First-principles data

Q: What does HISS give for nitrogen substituting for oxygen together with added hydrogen near the amorphous HfO2/amorphous In2O3 interface (2.3 Å into the amorphous In2O3 from interface 1) (remark: one site in one model; a metastable level in HSE06; the glass itself may hold the carrier; the passivant doesn't stay bonded at the defect; includes a wider rearrangement of the stack; its depth differs with its charge; the same calculation in HSE06 missed its lab check)?
A: The defect level (+6/+5) above EV of a-In2O3 is 2.84 eV and the defect level (+2/+1) above EV of a-In2O3 is 1.98 eV.